DFT results

compound; case; theory; remark; result
bare Cu(111); "Hf(NO3)4 adsorbed on a full inhibitor layer of butanethiol (bound by BuSH → C4H9S* + ½ H2; 6.1 per nm²), 1.48 nm² cell"; r2SCAN+rVV10; -; "closest approach of the molecule's O to any inhibitor H atom 2.61 Å; Hf height of the precursor above the pristine layer's top heavy atom 4.0 Å; q_Bader of the adsorbed molecule -0.33 e"
a-SiO2 slab with 4.1 surface OH per nm²; "tricarbonyl(1,3-cyclohexadiene)ruthenium adsorbed on a full inhibitor layer of trimethoxy(propyl)silane (bound by Si(nPr)(OMe)3 + H* → SiC5H13O2* + CH4O; 2.8 per nm²), less one molecule per cell,, A = 1.45 nm² per cell"; r2SCAN+rVV10; "one patch of a glass that a learned potential made; the slab has a lower form"; "closest approach of the molecule's O to any inhibitor H atom 2.47 Å; Ru height of the precursor above the pristine layer's top heavy atom 1.4 Å; q_Bader of the adsorbed molecule -0.01 e"
pristine Ru(0001); "tricarbonyl(trimethylenemethane)ruthenium adsorbed on a full inhibitor layer of acetylacetone (enol) (bound by Hacac → C5H7O2* + ½ H2; 2.5 per nm²), A = 1.57 nm² per cell"; r2SCAN+rVV10; -; "closest approach of the molecule's O to any inhibitor H atom 2.35 Å; Ru height of the precursor above the pristine layer's top heavy atom 0.3 Å; q_Bader of the adsorbed molecule -0.02 e"
bare Mo(110); "tricarbonyl(trimethylenemethane)ruthenium adsorbed on a full inhibitor layer of butanethiol (bound by BuSH → C4H9S* + ½ H2; 5.9 per nm²), less one molecule per cell,, 1.54 nm² cell"; r2SCAN+rVV10; -; "closest approach of the molecule's O to any inhibitor H atom 2.57 Å; Ru height of the precursor above the pristine layer's top heavy atom 3.2 Å; q_Bader of the adsorbed molecule -0.01 e"
clean TiN(100) surface; "RuO4 adsorbed on a full inhibitor layer of butylamine (bound by BuNH2 → C4H10N* + ½ H2; 5.6 per nm²), less one molecule per cell,, A = 1.78 nm² per cell"; r2SCAN+rVV10; the adsorbed precursor has a lower state, perhaps behind a barrier; "closest approach of the molecule's O to any inhibitor H atom 1.95 Å; d_min(O_molecule–Ti_surface) 1.81 Å; Ru height of the precursor above the pristine layer's top heavy atom -2.8 Å; q_Bader of the adsorbed molecule -1.39 e"
a-Al2O3 slab with 7.2 surface OH per nm²; "Mo(CO)6 adsorbed on a full inhibitor layer of butyl(dimethylamino)dimethylsilane (bound by SiMe2(nBu)(NMe2) + H* → SiC6H15* + C2H7N; 2.7 per nm²), A = 1.11 nm² per cell"; r2SCAN+rVV10; "one patch of a glass that a learned potential made; the slab has a lower form"; "closest approach of the molecule's O to any inhibitor H atom 2.51 Å; Mo height of the precursor above the pristine layer's top heavy atom 0.9 Å; q_Bader of the adsorbed molecule -0.03 e"
pristine W(110); "Hf(NO3)4 adsorbed on a full inhibitor layer of acetylacetone (enol) (bound by Hacac → C5H7O2* + ½ H2; 2.7 per nm²), A = 1.48 nm² per cell"; r2SCAN+rVV10; -; "closest approach of the molecule's O to any inhibitor H atom 2.37 Å; Hf height of the precursor above the pristine layer's top heavy atom 3.2 Å; q_Bader of the adsorbed molecule -0.40 e"
non-crystalline Si3N4 with 4.3 surface NH2 and 4.3 surface NH per square nanometer; "Mo(CO)6 adsorbed on a full inhibitor layer of trichloro(propyl)silane (bound by Si(nPr)Cl3 + H* → SiC3H7Cl2* + HCl; 2.6 per nm²), A = 1.16 nm² per cell"; r2SCAN+rVV10; "one patch of a glass that a learned potential made; the slab has a lower form"; "closest approach of the molecule's O to any inhibitor H atom 2.52 Å; Mo height of the precursor above the pristine layer's top heavy atom 1.2 Å; q_Bader of the adsorbed molecule -0.03 e"